## anti-Ruddlesden–Popper Ca4As2O
r²SCAN with the gap of HSE06, with independent particles results
largest principal refractive index in the long-wavelength limit: 2.62
E0 (Wemple-DiDomenico model): 4.4 eV

## TiZr3Pb4O12 in I4mm
r²SCAN with the gap of HSE06, with independent particles results
largest principal refractive index in the long-wavelength limit: 2.34
E0 (Wemple-DiDomenico model): 7.3 eV

## InZn2AgTe4 in I-42m
r²SCAN with the gap of HSE06, with independent particles results
largest principal refractive index in the long-wavelength limit: 2.86
E0 (Wemple-DiDomenico model): 4.0 eV

## ilmenite NaSbO3
r²SCAN with the gap of HSE06, with independent particles results
largest principal refractive index in the long-wavelength limit: 1.76
E0 (Wemple-DiDomenico model): 10.8 eV

## TaLaN3 in P21/c
r²SCAN with the gap of HSE06, with independent particles results
largest principal refractive index in the long-wavelength limit: 3.09
E0 (Wemple-DiDomenico model): 4.5 eV

## Y2Ge2O7 in P43212
r²SCAN with the gap of HSE06, with independent particles results
largest principal refractive index in the long-wavelength limit: 1.82
E0 (Wemple-DiDomenico model): 11.3 eV

## ordered ZnTe0.8Se0.2 in I-4
r²SCAN+rVV10 with the gap of HSE06, with independent particles results
largest principal refractive index in the long-wavelength limit: 2.69
E0 (Wemple-DiDomenico model): 5.1 eV

## Bi3SbO7 in P-1
r²SCAN with the gap of HSE06, with independent particles results
largest principal refractive index in the long-wavelength limit: 2.29
E0 (Wemple-DiDomenico model): 7.3 eV